Crystal & Symmetry & Functional & Remark & Mixing energy relative to SrLaPSe and SrLaPTe in the R3m structure [meV/atom] \\
\hline
Sr$_{3}$La$_{3}$P$_{3}$TeSe$_{2}$ & Cm, monoclinic & optB88-vdW & doubtful: it includes the strain energy of another functional's geometry & 8.202 \\